Calculated properties

Crystal & Space group & Theory & Remark & Heat of formation [eV per atom] & experiment \\
\hline
BaCaZnAu2 & I-4m2 & LDA+SOC & doubtful: it includes the strain energy of another functional's geometry & -0.55 & - \\
Ag$_2$ZnSiS$_2$Se$_2$ & Fmm2, orthorhombic & r2SCAN+rVV10 & doubtful: it includes the strain energy of another functional's geometry & -0.50 & - \\
Li$_2$InGaTe$_4$ & I$\bar{4}$, tetragonal & DFT (LDA) & doubtful: it includes the strain energy of another functional's geometry & -0.58 & - \\
In$_3$P$_2$As & Pmn2$_1$, orthorhombic & DFT (LDA) & doubtful: it includes the strain energy of another functional's geometry & -0.21 & - \\
CrAsS4 & C2/m & DFT-HSE06 & doubtful: it includes the strain energy of another functional's geometry & -0.37 & - \\
SrThF$_6$ & R$\bar{3}$, rhombohedral & revTPSS & doubtful: it includes the strain energy of another functional's geometry & -3.98 & - \\
ZrPdIn$_2$ & P4/mmm, tetragonal & DFT-PBEsol & - & -0.49 & - \\
In$_5$P$_2$As$_2$Sb & I$\bar{4}$m2, tetragonal & DFT-PBEsol & - & -0.15 & - \\
LiHS & Ama2, orthorhombic & RPA@r2SCAN & - & -0.94 & LiHS (phase not stated): formation enthalpy -254.4 kJ/mol, or -0.8789 eV/atom \\
ScInS$_2$ & P6$_3$/mmc, hexagonal & DFT-r2SCAN & - & -1.54 & - \\
ZrHfCN & I-4m2 & DFT-r2SCAN & - & -1.58 & - \\
Sn$_3$Ge$_2$ & Imm2, orthorhombic & BEEF-vdW & - & 0.05 & - \\
Mo4Pt3Ag & Cmm2 & DFT-PBEsol & - & -0.13 & - \\
Fe$_2$Al$_3$ & P$\bar{3}$m1, trigonal & PET-OMat-S (machine-learned potential) & not the ground state & -0.24 & - \\
CaY2Cu & P4/mmm & TM & - & -0.01 & - \\
ScIn$_2$N$_3$ & Immm, orthorhombic & DFT (LDA) & doubtful: it includes the strain energy of another functional's geometry & -0.71 & - \\
cubic antiperovskite Mn$_3$CuN & - & r2SCAN+rVV10 & not the ground state & -0.38 & - \\
Hf$_2$Ti$_3$Mn & R$\bar{3}$m, rhombohedral & DFT-HSE06 & - & 0.30 & - \\
Zr$_3$Se$_4$Te$_2$ & P$\bar{3}$m1, trigonal & r2SCAN+rVV10 & - & -1.40 & - \\
LaOsSi$_3$ & I4mm, tetragonal & optPBE-vdW & - & -0.60 & - \\
BaRh2P2 & I4/mmm & DFT (LDA) & doubtful: it includes the strain energy of another functional's geometry & -1.00 & - \\
VAu$_4$ & I4/m, tetragonal & DFT-r2SCAN & not the ground state & -0.07 & - \\
RuCu$_8$ & I4/mmm, tetragonal & DFT (LDA) & doubtful: it includes the strain energy of another functional's geometry & 0.15 & - \\
Ba2NCl & R-3m & rSCAN & - & -1.59 & - \\